Task: estimate the r²SCAN result for Sr3Bi2O8 in R-3m.
Answer: lowest zone-center optical phonon frequency (negative if imaginary) -122.9 cm-1, mean high-frequency relative permittivity 3.958 and static refractive index n(0) averaged over directions 1.990

Q: What does HISS give for CaAu2Ge2 in I4/mmm?
A: The lowest zone-center optical phonon frequency (negative if imaginary) is 30.46 cm-1.

Q: What does HSE06 give for ordered Ge0.625Si0.375 in Cm ((010)-plane biaxial strain: -1%)?
A: The lowest zone-center optical phonon frequency (negative if imaginary) is 75.11 cm-1.

Task: estimate the MACE-MPA-0 (machine-learned potential) result for TiTaW2Si2 in Fmm2.
Answer: lowest zone-center optical phonon frequency (negative if imaginary) 99.29 cm-1